r²SCAN gives Ho2Ni2BeB6 in Cmmm a phonon-limited resistivity at 300 K along the best direction in r2SCAN of 27.18 μΩ cm, a ratio of the highest to the lowest resistivity by direction in r2SCAN of 1.31, a phonon-limited resistivity at 77 K by Ziman's formula in r2SCAN of 2.56 μΩ cm, a rise of the phonon-limited resistivity with temperature at 300 K of 0.47 % per K, a Drude lifetime of the electrons at 300 K in r2SCAN of 12.6 fs and a plasma energy in r2SCAN of 3.50 eV.